{"compound": "WGe2", "space_group": "I4/mmm", "method": "PBE", "DOS near EF (about ±0.2 eV) [states/eV per atom]": 0.309, "⟨vF⟩ [10⁵ m/s]": 4.637}
{"compound": "Mn3Ir(0001)", "space_group": "P6_3/mmc", "system": "6.0 Å thin film", "method": "vdW-DF-cx", "remark": "doubtful", "DOS near EF (about ±0.2 eV) [states/eV per atom]": 1.712}